{"formula": "bixbyite In2O3", "sg": "Ia-3", "case": "N on O's site next to a vacancy of In, charge 0, spin 1, on the In site with 6 O at a mean 2.19 Å, about C1 symmetry, nucleus: In with 5 O at 2.09 to 2.18 Å, 3.47 Å from the atom with the most spin", "xc": "DFT-HSE06", "remark": "the isotropic part lacks core polarization", "smallest-magnitude principal value of the ¹¹⁵In hyperfine tensor [MHz]": 6.53, "principal ¹¹⁵In hyperfine coupling constant of intermediate magnitude [MHz]": 7.22, "largest-magnitude principal component of the indium-115 hyperfine interaction [MHz]": 15.6}